According to harmonic transition-state theory on optB88-vdW//rev-vdW-DF2, HCHO* → HCO* + H*, Rh(111), 2.5 Me-amd nm⁻² precoverage (1.57 nm² cell, Me-amd: N,N'-dimethylacetamidinate) (remark: the same calculation in rev-vdW-DF2 missed its lab check on clean surfaces' barriers) has a base-10 logarithm of the forward reaction rate constant in s⁻¹ at 200 °C of 12.3, a base-10 logarithm of the forward reaction rate constant in s⁻¹ at 300 °C of 12.5, a base-10 logarithm of the forward reaction rate constant in s⁻¹ at 400 °C of 12.6 and a base-10 logarithm of the per-site reverse rate constant in s⁻¹ at 300 °C and unit coverages of 7.1.

At the harmonic transition-state theory on optB88-vdW//rev-vdW-DF2 level, the reaction N2O* → NO* + N* on Mo(110) precovered with 2.3 acac per nm² (1.75 nm² cell, acac: acetylacetonate) (remark: the same calculation in rev-vdW-DF2 missed its lab check on clean surfaces' barriers; the layer rearranges into a higher form than its reference, and a lower one may exist; an adsorbed state may be short-lived; it may split as it lands; the layer has a lower arrangement that the search missed; the barrier may be too high, as the path starts above the reactants' lowest state) shows a base-10 logarithm of the forward reaction rate constant in s⁻¹ at 200 °C of 3.6, a base-10 logarithm of the forward reaction rate constant in s⁻¹ at 300 °C of 5.2 and a base-10 logarithm of the forward reaction rate constant in s⁻¹ at 400 °C of 6.4.

According to harmonic transition-state theory on RPBE//rev-vdW-DF2, N2H4* → 2 NH2* on Ir(100) has a base-10 logarithm of the forward reaction rate constant in s⁻¹ at 200 °C of 11.5, a base-10 logarithm of the forward reaction rate constant in s⁻¹ at 300 °C of 11.9, a base-10 logarithm of the forward reaction rate constant in s⁻¹ at 400 °C of 12.1, a base-10 logarithm of the per-site reverse rate constant in s⁻¹ at 300 °C and unit coverages of -6.2 and a common logarithm of the reaction probability per molecule striking the surface from the gas at 300 °C of 0.0.

At the harmonic transition-state theory on RPBE//rev-vdW-DF2 level, the reaction Ru(C2H5)Cp(CO)2* → Ru(cyclo[CCHCHCHCH])(C2H5)(CO)2* + H* on Ru(0001) precovered with 7.5 NH per nm² (A = 1.59 nm²) (remark: the layer has a lower arrangement that the search missed; may be too fast, as any rise to the separated fragments isn't counted; the reactant is unbound in this method, so this means little) shows a base-10 logarithm of the forward reaction rate constant in s⁻¹ at 200 °C of 3.5, a base-10 logarithm of the forward reaction rate constant in s⁻¹ at 300 °C of 5.0 and a base-10 logarithm of the forward reaction rate constant in s⁻¹ at 400 °C of 6.1.